At the ωB97M-V//r²SCAN+rVV10 level, the reaction La* + F* + Sn(acac)2(g) → La(acac)* + SnF(acac)(g) at a top La atom (originally bonded to 9 F) on LaF3(0001) (1.33 nm² surface cell) (remark: not checked against measurements) shows an energy change on ligand uptake of -0.28 eV.
According to rev-vdW-DF2//r²SCAN+rVV10, the reaction Zn* + PMe3(g) → Zn(PMe3)* at a top Zn atom (originally bonded to 5 F) on ZnF2(110) (1.65 nm² surface cell) (remark: not checked against measurements) has an energy change on ligand uptake of -1.77 eV.
At the HSE06-D3(BJ)//r²SCAN+rVV10 level, the reaction Ti(HCOO)* + HCOOH(g) → Ti(HCOO)2* + H* (on O) at a top Ti atom (originally bonded to 5 O) on bare rutile TiO2(110) (1.15 nm² cell) (remark: not checked against measurements; a state may be metastable; sensitive to the slab's thickness) shows an energy change on ligand uptake of -0.64 eV.
At the HSE06-D3(BJ)//r²SCAN+rVV10 level, the reaction Ga* + F* + HCl(g) → GaCl* + HF(g) at a top Ga atom (originally bonded to 3 F and 2 O) on (010) surface of fluorinated β-Ga2O3, 11.6 F atoms/nm² (1.37 nm² surface cell) (remark: not checked against measurements; the surface is metastable, as it has a lower form) shows an energy change on ligand uptake of -0.53 eV.
According to r²SCAN+rVV10, the reaction InCl* + F* + HCl(g) → InCl2* + HF(g) at a top In atom (originally bonded to 3 O and 3 F) on fluorinated bixbyite In2O3(111), with 3.4 F per nm² (1.78 nm² cell) (remark: not checked against measurements; a state may be metastable) has an energy change on ligand uptake of -0.31 eV.
According to HSE06-D3(BJ)//r²SCAN+rVV10, the reaction Hf* + F* + SiH4(g) → HfH* + SiH3F(g) at a top Hf atom (originally bonded to 6 F) on HfF4 in the amorphous phase (1.39 nm² surface cell) (remark: not checked against measurements; one site of one small amorphous model) has an energy change on ligand uptake of 1.14 eV.
At the HSE06-D3(BJ)//r²SCAN+rVV10 level, the reaction Hf* + Cl* + Hhfac(g) → Hf(hfac)* + HCl(g) at a top Hf atom (originally bonded to 4 O and 3 Cl) on chlorinated m-HfO2(-111) with 9.2 Cl/nm² (1.31 nm² surface cell) (remark: not checked against measurements; includes the strain of a crowded layer; may include a rearrangement of the surface) shows an energy change on ligand uptake of -0.57 eV.
According to rev-vdW-DF2//r²SCAN+rVV10, the reaction La(PMe3)* + PMe3(g) → La(PMe3)2* at a top La atom (originally bonded to 8 Cl) on LaCl3(10-10) (1.96 nm² cell) (remark: not checked against measurements; a state may be metastable) has an energy change on ligand uptake of 0.19 eV.